Calculated properties

YSc2AlN4 [P2/m] was studied in PBEsol0 (remark: doubtful: it includes the strain energy of another functional's geometry), where its mixing energy relative to YSc3N4 and YAl3N4 in the Cmmm structure equals 82.65 meV per atom.